InGa2AlP4 (Amm2) was studied in r²SCAN, where its volumetric mass density equals 3.898 g/cm^3, its avg. NN distance rNN equals 2.383 Å, its a-axis lattice constant equals 3.932 Å, its unit-cell edge length b equals 7.866 Å, its lattice constant c equals 11.16 Å and its avg. NN distance at the P site (4 neighbors) equals 2.412 Å. Within r²SCAN, Ni2CuSn (I4/mmm) is found to have a volumetric mass density of 9.616 g/cm^3, an avg. NN distance rNN of 2.591 Å, an a-axis lattice constant of 3.882 Å and an avg. NN distance at the Sn site (12 neighbors) of 2.642 Å. Within r²SCAN, Sc2Co (I4/mcm) is found to have a volumetric mass density of 4.463 g/cm^3, an avg. NN distance rNN of 2.701 Å, an a-axis lattice constant of 6.277 Å, a lattice constant c of 5.623 Å and an avg. NN distance at the Sc site (15 neighbors) of 3.173 Å. In the lab, it shows a = 6.375, c = 5.616 Å (CuAl2 type). Ba3PtAu2P3 (R32) was studied in r²SCAN, where its volumetric mass density equals 7.976 g/cm^3, its avg. NN distance rNN equals 2.761 Å, its a-axis lattice constant equals 7.478 Å, its lattice constant c equals 14.11 Å and its avg. NN distance at the P site (3 neighbors) equals 2.493 Å. ordered Ga0.2Al0.8P (Imm2) was studied in r²SCAN, where its volumetric mass density equals 2.693 g/cm^3, its avg. NN distance rNN equals 2.369 Å, its a-axis lattice constant equals 3.873 Å, its unit-cell edge length b equals 19.35 Å, its lattice constant c equals 5.471 Å and its avg. NN distance at the P site (4 neighbors) equals 2.370 Å. Within PBEsol, CaAl2La (Fm-3m) is found to have a volumetric mass density of 3.781 g/cm^3, an avg. NN distance rNN of 3.215 Å, an a-axis lattice constant of 7.424 Å and an avg. NN distance at the Al site (8 neighbors) of 3.215 Å. Within r2SCAN+D3(BJ), Hg3SbAs2P3 (P31m) is found to have a volumetric mass density of 6.760 g/cm^3, an avg. NN distance rNN of 2.744 Å, an a-axis lattice constant of 6.058 Å, a lattice constant c of 7.470 Å, an average distance d_avg from As to the 3 nearest atoms of 2.360 Å and an average distance d_avg from Sb to the 3 nearest atoms of 2.565 Å. Zr4CP3 (Pm-3m) was studied in r²SCAN, where its volumetric mass density equals 5.661 g/cm^3, its avg. NN distance rNN equals 2.583 Å, its a-axis lattice constant equals 5.165 Å, its average distance d_avg from C to the 6 nearest atoms equals 2.583 Å and its average distance d_avg from P to the 6 nearest atoms equals 2.583 Å. Sc3O4Br (P4/mmm) was studied in r²SCAN, where its volumetric mass density equals 4.011 g/cm^3, its avg. NN distance rNN equals 2.209 Å, its a-axis lattice constant equals 3.678 Å, its lattice constant c equals 8.532 Å and its average Sc-site bond length (first coordination sphere) equals 2.125 Å. W3MoS7O (Pm) was studied in r2SCAN+D3(BJ), where its volumetric mass density equals 7.093 g/cm^3, its avg. NN distance rNN equals 2.317 Å, its a-axis lattice constant equals 5.392 Å, its unit-cell edge length b equals 3.120 Å, its lattice constant c equals 12.36 Å and its conventional unit cell angle β equals 90.41 degrees. MoP2 (Fd-3m) was studied in r²SCAN, where its volumetric mass density equals 1.889 g/cm^3, its avg. NN distance rNN equals 2.242 Å, its a-axis lattice constant equals 10.36 Å and its avg. NN distance at the P site (2 neighbors) equals 2.242 Å. ordered BaSe0.5Te0.5 (P4/mmm) was studied in r²SCAN, where its volumetric mass density equals 4.930 g/cm^3, its avg. NN distance rNN equals 3.434 Å, its a-axis lattice constant equals 4.857 Å, its lattice constant c equals 6.872 Å and its avg. NN distance at the Ba site (6 neighbors) equals 3.435 Å.